Simulation summary

We ran optB88-vdW//r²SCAN+rVV10 on dimethylbis(methylcyclopentadienyl)hafnium adsorbed on a full inhibitor layer of acetic acid (bound by AcOH + OH* → C2H3O2* + H2O; 6.7 per nm²), less one molecule per cell, on amorphous HfO2 with 6.7 OH per nm² (1.19 nm² cell) (remark: not checked against measurements; one patch of a glass that a learned potential made) and found that its energy of molecular adsorption, with negative values meaning bound is -1.04 eV.
We ran r²SCAN on an In atom (bonded to 5 O; to 6 O without the defect; 3.95 Å from the defect) at an O vacancy holding one H (charge +1; as H on metal; the missing O was bonded to 1 In and 2 Ga; nearest metals Zn at 2.0 Å, In at 2.3 Å, Ga at 2.7 Å, Ga at 3.1 Å and Ga at 3.4 Å) in amorphous In-Ga-Zn-O (In:Ga:Zn = 1:4:1) (remark: such values missed their lab check, which had only other elements; a learned potential made the glass; includes a lasting rearrangement of the glass) and found that its QCC C_Q for In-115 is -335 MHz and its η (EFG) is 0.52.
When an ordered monolayer of the thiol C18H38S (R-SH → RS* + ½ H2, R = octadecyl) on clean molybdenum (110) surface (3.58 molecules/nm², 1 per cell) is calculated with optB88-vdW on rev-vdW-DF2 geometries (remark: this kind of calculation missed its lab check; such changes were mostly too negative; noisy by about 0.05 eV), the work function shift relative to the uncoated surface is -1.58 eV.
We ran r²SCAN on r²SCAN+rVV10 geometries on one HCl molecule in a-SiO₂ (most stable location in one simulation box, center-to-nearest-atom distance in undisturbed glass: 3.11 Å, shortest contact: H···O 1.85 Å) (remark: not checked against measurements; a learned potential made the glass) and found that its gas insertion energy E_ins (w.r.t. the free gas, negative for binding) is -0.16 eV.
We ran ωB97M-V//ωB97X-D3(BJ) on the reaction Ta(NH₂)₂⁺(g) → Ta(NH₂)⁺(g) + NH₂(g) (remark: not checked against measurements; a ground state's spin is unsure) and found that its 0 K dissociation energy is 4.89 eV.
When a surface Ru atom (bonded to 9 Ru, and to W of the adsorbate; level with the adsorbate-free surface's top heavy atom; one of 2 alike) beside the adsorbed product of the step W(CO)5* → W(CO)4* + CO* (earlier: W(CO)6 dissociates at its bond to CO) on bare Ru(0001) (coverage 0.99 per nm²) is calculated with RPBE ΔSCF on r²SCAN+rVV10 geometries (remark: its lab check passed, but had no case like this; the product may have lower forms), the E_B(Ru 3d5/2) (E_F = 0, calibrated to one experimental line) is 279.58 eV and the E_B(Ru 3d5/2) − E_B(substrate Ru 3d5/2) is -0.41 eV.
We ran PBEsol on the Cd impurity on the (111) surface of nickel (Ni) in Fm3̄m (Cd substituting for an edge Ni atom of the close-packed B-type step (triangular microfacet) on unreconstructed vicinal (332), terrace width 11.3 Å, one Cd per 7.3 Å of step) (remark: converged only to about 0.04 eV) and found that its work-function shift Δφ with respect to the clean surface is -0.14 eV.
When monoclinic HfO₂ of space group P21/c doped with Gd (12.5% of cation sites) and Ti (6.25% of cation sites), compensated by vacancies on 3.12% of O sites (unstressed, disorder represented by a single Hf₂₆Gd₄Ti₂O₆₂ quasirandom cell) is calculated with PBEsol (remark: not checked against measurements), the one third of the trace of the optical dielectric tensor is 4.95.
When a Fe interstitial (Feᵢ) in zinc-blende Si₀.₅Ge₀.₅ in F4̄3m (an ordered alloy, charge +1, spin 3/2, about C3v symmetry, nucleus: Ge with 4 Si at 2.38 to 2.40 Å, 4.89 Å from the atom with the most spin) is calculated with DD-PBE0 on HSE06 geometries (remark: the isotropic part lacks core polarization), the ⁷³Ge isotropic HF parameter a is -1.50 MHz and the ⁷³Ge axial hyperfine parameter b (defined by A∥ = a + 2b) is -0.79 MHz.
We ran rev-vdW-DF2 on bare NiSi(010), in the setting Pnma, whose b is the shortest axis (remark: the thin slab distorts; the surface is metastable, as it has a lower form) and found that its work function φ is 4.97 eV.
We ran ωB97M-V//PBE0-D3(BJ) on the gas-phase reaction WF4 + SiH4 → WHF3 + SiH3F (remark: not checked against measurements; spin-contaminated; the products need a change of spin; oxidative addition wasn't searched) and found that its single-step enthalpy of the transition state relative to separated reactants at 298 K is 53.0 kJ/mol, its Gibbs free energy of activation at 298 K and 1 bar (one step, relative to separated reactants) is 94 kJ/mol, its Gibbs free energy of activation at 500 K and 1 bar (one step, relative to separated reactants) is 123 kJ/mol and its Gibbs free energy of activation at 700 K and 1 bar (one step, relative to separated reactants) is 152 kJ/mol.
We ran PBEsol on r²SCAN+rVV10 geometries on a (001)-oriented ferroelectric PbTiO₃ film (P4mm) sandwiched between short-circuited cobalt-terminated CoAl(001) electrodes (thickness 17 cation planes, terminated by TiO₂, CoAl in the CsCl structure strained to match the ferroelectric, abrupt junctions, single-domain state) (remark: the same calculation in HSE06 missed its lab check; carriers spilled into the film in r2SCAN+rVV10, so barriers and fields reflect a pinned band edge, not the interface) and found that its φ_Bn at the interface where P points from the electrode into the film is 0.70 eV, its electron Schottky barrier height with polarization pointing toward the interface is -0.30 eV, its hole Schottky barrier height with polarization pointing away from the interface is 0.96 eV and its hole barrier height for polarization directed toward the interface is 1.96 eV.
We ran LDA on r²SCAN+rVV10 geometries on Gd dopant on the Hf site at the 180° (010) domain wall in orthorhombic Pca2_1 Hf₀.₅Zr₀.₅O₂ (no reversal of the tetragonal pattern, no shift between polar layers, [001]-ordered alternating cation planes, defect charge -1 e, site (0, 0, 0) in the nonpolar parent cell, areal defect density on the wall 1/(53 Å²)) (remark: not checked against measurements; the wall is held partway through a step, so it depends on the defects' spacing; uncorrected for its images' field, which can attract the wall) and found that its defect–domain-wall binding energy (positive = attractive) is 0.290 eV.
We ran r²SCAN ΔSCF on HSE06+D3(BJ) geometries on an O atom (bonded to 2 Si at 1.62 to 1.63 Å with an angle of 124°; 6.4 Å into the amorphous SiO2 from the interface) in a stack of amorphous SiO2 on monolayer MoS2 (remark: atoms' shifts narrowly missed their lab check; one small model of the interface) and found that its O 1s chemical shift from the average binding energy in the bulk-like region of the amorphous SiO₂ is -0.05 eV.
When V_O near the m-HfO₂(001)/a-SiO₂ interface (z = 4.6 Å into a-SiO₂ (z = 0 at interface 2), bonding neighbors: 2 Si) is calculated with HSE06 (remark: one site in one model; a metastable level; this method missed its lab check), the Fermi level above the monoclinic HfO₂ VBM at which charge states +1 and 0 have equal formation energy is 1.10 eV, the depth of the (+1/0) transition level below the m-HfO₂ conduction-band edge is 4.59 eV, the (+1/0) charge transition level above the a-SiO₂ VBM is 1.70 eV and the trap level (+1/0) below E_C of a-SiO₂ is 5.77 eV.
When a Zn atom (bonded to 4 O at 1.91 to 2.18 Å) in underdense amorphous InGaZnO₄ of density 5.24 g/cm³ (pristine structure from quench run 3) is calculated with r²SCAN with semicore states (remark: such values missed their lab check; a learned potential made the glass), the ⁶⁷Zn quadrupolar coupling constant C_Q is 27.7 MHz.